Calculated properties

At the r2SCAN+rVV10 level, the surface of amorphous InGaZnO<sub>4</sub>, initially clean, with HBr adsorbed at an areal density of 6.0 nm⁻² (surface unit cell of 1.16 nm²) (remark: a rebuilt layer, which a real surface needn't reach; from a provisional projection; one patch of a glass that a learned potential made) shows a mean ICOHP of the intact back bonds to O before the modification (surface Zn bonded to 1 Br of the added atoms) of -1.80 eV and a mean ICOHP of the intact back bonds to O after the modification (surface Zn bonded to 1 Br of the added atoms) of -1.83 eV.
At the r2SCAN+rVV10 level, hydroxylated MgO(111), with 13.1 bridging OH per nm², after replacing 3.3 OH per nm² by F (0.92 nm² cell) (remark: from a provisional projection) shows a mean ICOHP of the intact back bonds to O before the modification (surface Mg bonded to 1 F of the added atoms) of -1.42 eV and a mean ICOHP of the intact back bonds to O after the modification (surface Mg bonded to 1 F of the added atoms) of -1.42 eV.
At the r2SCAN+rVV10 level, Br-substituted m-WO<sub>3</sub>(001), initially bare, with 3.7 O per nm² removed and 2 Br added for each (surface unit cell of 1.08 nm²) (remark: from a provisional projection) shows a mean ICOHP of the intact back bonds to O before the modification (surface W bonded to 1 Br of the added atoms) of -6.62 eV and a mean ICOHP of the intact back bonds to O after the modification (surface W bonded to 1 Br of the added atoms) of -6.85 eV.
According to r2SCAN+rVV10, initially bare α-Al2O3(1-102), after replacing 6.6 O per nm² by S (surface unit cell of 1.22 nm²) (remark: a rebuilt layer, which a real surface needn't reach; from a provisional projection) has a mean ICOHP of the intact back bonds to O before the modification (surface Al bonded to 1 S of the added atoms) of -4.79 eV and a mean ICOHP of the intact back bonds to O after the modification (surface Al bonded to 1 S of the added atoms) of -4.79 eV.
According to r2SCAN+rVV10, the initially bare rutile GeO<sub>2</sub>(110) surface at HF coverage of 8.4 nm⁻² (surface unit cell of 1.07 nm²) (remark: from a provisional projection; sensitive to the slab's thickness) has a mean ICOHP of the intact back bonds to O before the modification (surface Ge bonded to 1 F of the added atoms) of -6.25 eV and a mean ICOHP of the intact back bonds to O after the modification (surface Ge bonded to 1 F of the added atoms) of -5.67 eV.
At the r2SCAN+rVV10 level, α-quartz SiO2(10-10) with 7.6 vicinal silanols per nm², after adsorbing 6.1 HCl per nm² (surface unit cell of 1.31 nm²) (remark: from a provisional projection) shows a mean ICOHP of the intact back bonds to O before the modification (surface Si bonded to 1 Cl of the added atoms) of -8.96 eV and a mean ICOHP of the intact back bonds to O after the modification (surface Si bonded to 1 Cl of the added atoms) of -8.81 eV.